First-principles data

| Compound | Space group | Method | B0 [GPa] |
|---|---|---|---|
| Li7Cu3AlGe4 | No. 215 | r²SCAN+rVV10 | 65 |
| Rb3Cu5Se5 | No. 20 | PBEsol | 30 |
| Mn2BiTe | No. 187 | r2SCAN | 53 |
| W3S4 | R-3 | r2SCAN | 75 |
| PoTe | P2 | r²SCAN+rVV10 | 29 |
| MgTiTaN3 | No. 187 | r2SCAN | 255 |
| Ta2GeSiAs2 | No. 115 | r2SCAN | 164 |
| RbNaMgBr2Cl2 | P21/c | r2SCAN | 25 |
| YbSn3 | Pm-3m | r2SCAN | 55 |
| Cs2Ba3O | No. 59 | r2SCAN | 4 |
| Pd2Te | No. 62 | r2SCAN | 111 |
| Ti2B2C | No. 166 | r2SCAN | 256 |
| Sc4O3N | No. 221 | r2SCAN | 200 |
| Ti2O | No. 60 | r2SCAN | 199 |
| V2Co3Sn2 | No. 160 | r2SCAN | 165 |
| Rb2ZnAlAs2Br | No. 156 | r2SCAN | 33 |
| K10Sn(PO4)4 | P1 | r²SCAN+rVV10 | 28 |
| AgCuHgZnI6 | No. 5 | r²SCAN+rVV10 | 19 |
| Zr4CN3 | No. 221 | r2SCAN | 256 |
| Li2CN2 | No. 139 | r2SCAN | 53 |
| Cd2Ni2SnSbO8 | No. 10 | r2SCAN | 146 |
| AgGaSi2P4 | No. 121 | r²SCAN+rVV10 | 97 |
| AuCdIn | No. 166 | r2SCAN | 75 |
| TaNb2VIr4Ge4 | No. 121 | r2SCAN | 207 |